Computed values

| Formula | Symmetry | Case | Theory | Remark | Result |
|---|---|---|---|---|---|
| Ni6MnFe5 | Cm | - | HSE06 | doubtful: it includes the strain energy of another functional's geometry | formation energy 0.0 eV/atom |
| SrSn2O3 | Cmcm | - | PBEsol | - | mean electron effective mass 0.13 m_e |
| NpPd3 | P63/mmc | (0001) surface, 16.5 Å film | LDA | - | net magnetic moment 0.8 μB/atom |
| GaBr2 | - | film with its surfaces parallel to the (001) planes, thickness ~10 Å, I replacing the outermost Br atoms | HSEsol | - | ionization energy 6.9 eV |